Task: estimate the r2SCAN meta-GGA result for Pt<sub>4</sub>Sn<sub>3</sub>Sb (P6<sub>3</sub>/mmc).
Answer: crystal density 12.79 g/cm^3, ΔE vs. competing phases 3 meV atom⁻¹, crystal binding energy relative to isolated atoms 4.91 eV/atom and D(E<sub>F</sub>) 0.40 per eV per atom

Task: estimate the r2SCAN+rVV10 result for Be<sub>4</sub>PoTe<sub>3</sub> (P-43m).
Answer: crystal density 5.66 g/cm^3, ΔE vs. competing phases 4 meV atom⁻¹ and crystal binding energy relative to isolated atoms 3.56 eV/atom